First-principles data

Q: What does DFT-LDA give for SbScSeTe2 [R3m] (remark: doubtful)?
A: The electronic DOS in a window of about ±0.2 eV centered on the Fermi energy is 0.021 states/eV per atom.